Calculated properties

GGA-PBEsol predicts that the (001) surface of AgP2 in P21/c (10.7 Å film) has a mean nearest-neighbour (NN) spacing of 2.257 Å, a distance between the top and bottom atomic planes of the slab of 9.592 Å and a shortest interatomic distance of 2.107 Å. GGA-PBEsol gives a MnTiSi2(100) slab in Pmn21, no. 31 (7.5 Å thick layer) a mean nearest-neighbour (NN) spacing of 2.380 Å, a distance between the top and bottom atomic planes of the slab of 5.907 Å and a shortest interatomic distance of 2.308 Å. r²SCAN predicts that a PbMgS2(010) slab in Pmmn, no. 59 (8.5 Å thick layer) has a mean nearest-neighbour (NN) spacing of 2.655 Å, a distance between the top and bottom atomic planes of the slab of 5.793 Å and a shortest interatomic distance of 2.531 Å. GGA-PBEsol predicts that a ZrHfC2(10-10) slab in R-3m, no. 166 (4.7 Å thick layer) has a mean nearest-neighbour (NN) spacing of 2.149 Å, a distance between the top and bottom atomic planes of the slab of 3.508 Å and a shortest interatomic distance of 2.129 Å. r²SCAN predicts that the (100) surface of Sc5InN6 in C2/m (9.6 Å film) has a mean nearest-neighbour (NN) spacing of 2.124 Å, a distance between the top and bottom atomic planes of the slab of 7.933 Å and a shortest interatomic distance of 2.098 Å. GGA-PBE gives a scheelite-type WPbO4(001) slab (12.3 Å thick layer) a mean nearest-neighbour (NN) spacing of 1.923 Å, a distance between the top and bottom atomic planes of the slab of 10.97 Å and a shortest interatomic distance of 1.762 Å. GGA-PBE predicts that the (100) surface of IrCoGeSi in P21 (9.4 Å film) has a mean nearest-neighbour (NN) spacing of 2.388 Å, a distance between the top and bottom atomic planes of the slab of 7.966 Å and a shortest interatomic distance of 2.343 Å. GGA-PBEsol predicts that an orthorhombic RuB2(100) slab (7.1 Å thick layer) has a mean nearest-neighbour (NN) spacing of 1.881 Å, a distance between the top and bottom atomic planes of the slab of 5.555 Å and a shortest interatomic distance of 1.711 Å. GGA-PBEsol gives an AuLa(110) slab in Pm-3m, no. 221 (15.8 Å thick layer) a mean nearest-neighbour (NN) spacing of 3.078 Å, a distance between the top and bottom atomic planes of the slab of 13.34 Å and a shortest interatomic distance of 3.037 Å. GGA-PBEsol predicts that the (100) surface of GaPb2Sn2 in P2/c (12.2 Å film) has a mean nearest-neighbour (NN) spacing of 2.862 Å, a distance between the top and bottom atomic planes of the slab of 9.188 Å and a shortest interatomic distance of 2.797 Å. GGA-PBEsol predicts that an AgCl(10-10) slab in P63mc, no. 186 (7.3 Å thick layer) has a mean nearest-neighbour (NN) spacing of 2.482 Å, a distance between the top and bottom atomic planes of the slab of 3.699 Å and a shortest interatomic distance of 2.429 Å. GGA-PBEsol predicts that the (100) surface of rutile CrO2 in P42/mnm (8.8 Å film) has a mean nearest-neighbour (NN) spacing of 1.824 Å, a distance between the top and bottom atomic planes of the slab of 8.408 Å and a shortest interatomic distance of 1.762 Å.